Computed values

We ran r2SCAN ΔSCF on r2SCAN+rVV10 geometries on a surface O atom (bonded to Si, and to V of the adsorbate; 0.3 Å below the adsorbate-free surface's top heavy atom) beside the adsorbed product of the step O-V(NMe2)3* + H2O → O-V(NMe2)2(OH)* + HNMe2 (earlier: V(NMe2)4 binds at O-H and loses NMe2 as HNMe2) on α-cristobalite SiO2(101) with 4.9 single silanols per nm² (coverage 0.61 per nm²) (remark: its lab check passed, but had no case like this; the product may have lower forms) and found that its core-level O 1s binding energy (from the vacuum level of the adsorbate-free surface, calibrated to one measured line) is 536.68 eV, its core-level O 1s binding-energy shift (relative to the substrate's own line) is -1.30 eV, its initial-state part of the O 1s shift (relative to the substrate's own line) is -0.39 eV and its final-state (screening) part of the O 1s shift (relative to the substrate's own line) is -0.91 eV.
We ran HSE06 ΔSCF on r2SCAN+rVV10 geometries on a surface O atom (bonded to 3 Hf, and to W of the adsorbate; 0.8 Å below the adsorbate-free surface's top heavy atom) beside the adsorbed product of the step WF6 → WF5* + F* on bare monoclinic HfO2(-111) (coverage 0.76 per nm²) (remark: its lab check passed, but had no case like this; the product may have lower forms) and found that its core-level O 1s binding energy (from the vacuum level of the adsorbate-free surface, calibrated to one measured line) is 536.66 eV and its core-level O 1s binding-energy shift (relative to the substrate's own line) is 1.18 eV.